Simulation summary

crystal, symmetry, system, functional, remark, result
the aqueous cleavage of the Ga-As bond of Ga(OH)2(H2O)-AsH2 (a cluster model of GaAs) by water, -, "6 further explicit waters, in pure water, hydrolysis", LC-ωPBE-D3(BJ)/SMD//B3LYP-D4, "this method missed its lab check; the metal has fewer neighbors than in many solids, so may react far more easily than its film; the metal may hold too few waters; ωB97M-V's barriers on metals are below measured ones", maximum Gibbs energy rise from the reactants or any minimum to a later transition state at 25 °C 60.4 kJ/mol; base-10 logarithm of the per-bond Eyring rate (s⁻¹) in neat water at 25 °C 2.2
missing oxygen atom in a low-density amorphous InGaZnO4 network of 4.75 g/cm³, -, "168-atom cell, configuration 2", DD-PBE0, a learned potential made the glass; not checked against measurements; the highest saddle's energy is only estimated, "long-range diffusion barrier relative to the most stable site, q = +2 2.01 eV"
(010) 180° domain wall in orthorhombic Pca21 Hf0.917La0.042Ta0.042O2, -, "tetragonal distortion of equal sign in both domains, polar layers at the same height, 1 random configuration, cell size 216 sites", PBEsol on r2SCAN+rVV10 geometries, not checked against measurements, "mean barrier for the wall to move one step, held flat (with oxygen staying in its cation tetrahedron) 91 mJ/m²"
bare TiN(100), -, "Mo atom (in F5Mo; bonded to 5 F, and to N of the surface) of the adsorbed product of the step MoF6 → MoF5* + F*, coverage 0.86 per nm²", RPBE ΔSCF on r2SCAN+rVV10 geometries, not checked against measurements; the program warned about the relaxation's electronic state; may be in another magnetic state; the product may have lower forms; less sure for a transition metal in a compound, "Mo 3d5/2 CLS relative to Mo coordinated to 6 F in an isolated MoF6 molecule, with the pre-adsorption surface work function added -11.49 eV"
3-atom copper cluster on the (110) surface of tantalum, -, "most favorable adsorption geometry found, cluster unreacted with the surface", RPBE, the same calculation in r2SCAN+rVV10 missed its lab check, "−E_form per atom of the adsorbed cluster, relative to isolated adatoms (positive = stable) 0.04 eV; energy cost of splitting off one atom as an isolated adatom 0.08 eV; per-atom energy with the bulk metal as zero -0.26 eV; binding energy per atom relative to free atoms (positive = bound) 3.30 eV"
amorphous Si3N4 with 4.3×10¹⁴ cm⁻² NH2 and 4.3×10¹⁴ cm⁻² NH, -, "reaction [C2H2N3]* + MoO2Cl2 → Cl* + [C2H2N3]MoO2Cl at a full inhibitor layer of 1,2,4-triazole (bound by triazole + NH2* → C2H2N3* + NH3; 3.4 per nm²), lateral cell area: 1.16 nm²", r2SCAN+rVV10, not checked against measurements; an unconfirmed saddle; its edge-sharing tetrahedra may be unusually reactive; one patch of a glass that a learned potential made; the slab has a lower form, TS energy relative to separated reactants 0.57 eV; activation energy from the adsorbed state 1.84 eV
gas-phase reaction InH3 + HF → InH2F + H2, -, -, PBE0-D3(BJ), not checked against measurements; the barrier from the reactants' complex may be much higher, "Δ‡H (one step, 298 K, from separated reactants) 6.1 kJ/mol; entropic term ΔS‡ of the one-step barrier at 298 K and 1 bar, measured from separated reactants -121 J/(mol K)"
the aqueous cleavage of the Si-N bond of Si(NH2)3-NHSiH3 (a cluster model of silicon nitride) by water (helped by H3PO4), -, "3 further explicit waters, etchant at 1 mol/L, associative path", PBE0-D3(BJ)/SMD//B3LYP-D4, this method missed its lab check, "relative Gibbs energy of the pre-reactive complex (25 °C, separated reactants as zero) -19.0 kJ/mol; G(TS1) − G(separated reactants) for Si–O formation at 25 °C 2.6 kJ/mol; G_rel of the 1st intermediate (adduct, T = 25 °C, referenced to separated reactants) -18.4 kJ/mol; Gibbs free energy change from the separated reactants to the second intermediate, an adduct, at 25 °C -9.9 kJ/mol; Gibbs energy of the third reaction intermediate (adduct) minus the summed Gibbs energies of the individual reactants at 25 °C -68.9 kJ/mol; Gibbs free energy change from the separated reactants to the fourth intermediate (an adduct) at 25 °C -51.6 kJ/mol"
an interstitial O2 molecule in amorphous In-Ga-Zn oxide (In:Ga:Zn = 5:1:3), -, "at a site beside a void where it rests at charge 0 as a triplet O2 molecule, with O bonded to Zn at 2.40 Å, In at 2.62 Å, and O bonded to no metal", r2SCAN, "a learned potential made the glass; not checked against measurements, and a related check on crystals missed; one site in one model", (0/2-) CTL below the CBM 0.13 eV
wurtzite Al0.75Sc0.25N with Zn on 18.8% of the cation sites and compensating vacancies on 6.25% of the N sites, -, "stress-free, one quasi-random Al27Sc12Zn9N45 cell", r2SCAN+rVV10, not checked against measurements, lattice parameter a 3.271 Å; cell parameter c 5.057 Å
isolated neutral Mg–Fe atom pair, -, energetically most favorable electronic state identified, scalar-relativistic r2SCAN, -, excitation energy from the lowest to the next electron configuration found at 0.9 Å 0.76 eV; excitation energy from the lowest to the next electron configuration found at 1 Å 0.02 eV; excitation energy from the lowest to the next electron configuration found at 1.1 Å 0.56 eV; excitation energy from the lowest to the next electron configuration found at 1.3 Å 0.61 eV; excitation energy from the lowest to the next electron configuration found at 1.4 Å 0.28 eV; excitation energy from the lowest to the next electron configuration found at 1.6 Å 0.27 eV
"CoSi2(111) (bare, Si-Co-Si termination)", -, "C atom (bonded to 3 H and C; C-C 1.53 Å; one of 2 alike) of intact adsorbed AlEt3, θ = 0.91 nm⁻²", RPBE ΔSCF on r2SCAN+rVV10 geometries, "its lab check passed, but had no case like this; at best metastable, as a reacted form is lower", BE(C 1s) relative to the Fermi edge with single-line experimental calibration 283.99 eV
fourth transition state in the aqueous cleavage of the Si-N bond of SiF3-NHSiH3 (a cluster model of silicon nitride) by NH2OH (by its O), -, "3 further explicit waters, etchant at 1 mol/L, associative path; at this point: H transfer", ωB97M-V/SMD//B3LYP-D4, -, Wiberg bond index (WBI) for the Si-N bond to the departing group 0.55; partial charge on the central Si from IAO population analysis 1.91 e; IAO atomic charge on the departing N atom -1.09 e
amorphous Ga-Zn oxide (Ga:Zn = 2:1), -, "Ga atom (bonded to 5 O at 1.90 to 1.99 Å), defect-free, quenched sample 1", r2SCAN with semicore states, such values missed their lab check; a learned potential made the glass, ⁷¹Ga quadrupole coupling C_Q (eQV_zz/h) -15.3 MHz
HfO2, "Pca2_1, No. 29", "interstitial Ta, under the most favourable growth conditions for the dopant, Δμ_Ta = 0 eV relative to the elemental phase", r2SCAN with HSE06 band edges, a lower state may be missing; not checked against measurements, "formation energy (charge +3, Fermi level at VBM) -4.11 eV; formation energy (charge +2, Fermi level at VBM) -0.65 eV; formation energy (charge +1, Fermi level at VBM) 2.85 eV; formation energy (charge 0, Fermi level at VBM) 7.88 eV; formation energy (charge -1, Fermi level at VBM) 12.77 eV"
perovskite SrTiO3 with 1 Ti replaced by Ge in a supercell of 4 formula units, -, "space group P4/m, zero stress, pseudocubic axes with a ≤ b ≤ c", LDA, the same calculation in PBEsol on the r2SCAN+rVV10 structure missed its lab check, ε∞ along a 5.72; high-frequency dielectric constant along b 5.72; optical dielectric constant along the c axis 5.71